crystal  space group  functional  average volume per atom [A^3/atom]
Rb$_2$NaCaBiSe  P4/nmm, No. 129  r²SCAN+rVV10  36